r²SCAN gives BaCa2La (P4/mmm) a log-log slope of magnetic moment versus volume of 0.99 and a B of 15.7 GPa.